formula  space group  case  functional  remark  result
MgZnSc4O8  F-43m  -  SevenNet-0 (machine-learned potential)  without LO-TO splitting  highest phonon wavenumber at q = 0 (without LO–TO splitting) 596 1/cm
cubic TaN  -  -  RPBE  -  D(E) averaged from about 0.2 eV below to about 0.2 eV above EF 0.431 states/eV per atom
Mg4S3Te  Pm  +0.75% uniaxial strain parallel to [010]  r2SCAN  -  cell parameter a 9.696 Å; b-axis lattice constant 4.205 Å; length of lattice vector c 9.870 Å; D_calc 2.655 g/cm3; mean nearest-neighbour distance 2.495 Å; smallest first-neighbour distance of sulfur 2.440 Å
K2BaSnO4  C2/m  +2.4% equibiaxial strain in (100)  SevenNet-l3i5+D3(BJ) (machine-learned potential)  -  mean atomic volume 18.0 Å³/atom
ScGaO3  C2/m  -  SevenNet-0+D3(BJ) (machine-learned potential)  -  bulk modulus B 142 GPa
Ru2GaP  P2_1  -3% uniaxial strain parallel to [001]  PBEsol  -  cell parameter a 4.782 Å; b-axis lattice constant 4.804 Å; length of lattice vector c 4.660 Å; D_calc 9.418 g/cm3; mean nearest-neighbour distance 2.333 Å; smallest first-neighbour distance of ruthenium 2.289 Å
BiSbS3  -  sheet  PBEsol  -  calculated band gap Eg 0.69 eV
HfSSe  -  sheet  LDA  -  calculated band gap Eg 0.56 eV